First-principles data

## ZrSn3Se8 (R-3m), on the lattice of ZrSn3S8
PET-OMAD-S (machine-learned potential) results
C<sub>44</sub>: 22.55 GPa

## NiPtK<sub>4</sub>H<sub>4</sub> (P4/mmm)
PBE results
C<sub>44</sub>: 6.88 GPa

## Al6P5As (P3m1)
GFN1-xTB (tight binding) results
C<sub>44</sub>: 31.12 GPa

## TiSiC2 (P63mc)
MACE-MPA-0 (machine-learned potential) results
C<sub>44</sub>: 54.03 GPa
ν<sub>VRH</sub>: 0.309
longitudinal sound speed in the polycrystalline material: 8.697 km s⁻¹
polycrystalline transverse sound velocity: 4.575 km s⁻¹
Θ<sub>D</sub> (elastic): 667.4 K

## Hg2SSe (P-4m2), on the lattice of Cd2SSe
SevenNet-0 (machine-learned potential) results
C<sub>44</sub>: 5.72 GPa
ν<sub>VRH</sub>: 0.435
longitudinal sound speed in the polycrystalline material: 2.837 km s⁻¹
polycrystalline transverse sound velocity: 0.963 km s⁻¹
Θ<sub>D</sub> (elastic): 107.3 K

## CsHgSb (P63/mmc)
LDA results
C<sub>44</sub>: 11.51 GPa
ν<sub>VRH</sub>: 0.278
longitudinal sound speed in the polycrystalline material: 2.638 km s⁻¹
polycrystalline transverse sound velocity: 1.462 km s⁻¹
Θ<sub>D</sub> (elastic): 144.4 K

## ordered W<sub>0.5</sub>Mo<sub>0.5</sub>N (P-3m1)
PET-OMat-S (machine-learned potential) results
C<sub>44</sub>: 279.2 GPa

## Zr<sub>2</sub>SrBaO<sub>6</sub> (P4/mmm)
rigid-ion Morse (force field) results
C<sub>44</sub>: 75.59 GPa
ν<sub>VRH</sub>: 0.263
longitudinal sound speed in the polycrystalline material: 7.429 km s⁻¹
polycrystalline transverse sound velocity: 4.212 km s⁻¹
Θ<sub>D</sub> (elastic): 570.7 K

## 4H-Si (P63/mmc)
GFN1-xTB (tight binding) results
C<sub>44</sub>: 37.85 GPa
ν<sub>VRH</sub>: 0.269
empirical-model Hv: 6.890 GPa
longitudinal sound speed in the polycrystalline material: 8.250 km s⁻¹
polycrystalline transverse sound velocity: 4.640 km s⁻¹
Θ<sub>D</sub> (elastic): 548.5 K
lab value: Si (Fd-3m): Poisson's ratio 0.22 (polycrystal, polysilicon), microindentation hardness 1150 kgf/mm², longitudinal speed of sound 8600 m/s, transverse speed of sound 5.5 km/s, Debye temperature 645 K (single crystal, 280 K)

## PbSi<sub>4</sub>C<sub>5</sub> (R3m)
PET-OMat-S (machine-learned potential) results
C<sub>44</sub>: 107.5 GPa

## AuInSb<sub>2</sub> (R3m)
PET-OMat-S (machine-learned potential) results
C<sub>44</sub>: 3.56 GPa
ν<sub>VRH</sub>: 0.426
longitudinal sound speed in the polycrystalline material: 2.736 km s⁻¹
polycrystalline transverse sound velocity: 0.980 km s⁻¹
Θ<sub>D</sub> (elastic): 103.4 K

## Cd<sub>2</sub>PCl (P3m1)
PET-OMat-S (machine-learned potential) results
C<sub>44</sub>: 5.64 GPa
ν<sub>VRH</sub>: 0.321
longitudinal sound speed in the polycrystalline material: 3.046 km s⁻¹
polycrystalline transverse sound velocity: 1.565 km s⁻¹
Θ<sub>D</sub> (elastic): 168.9 K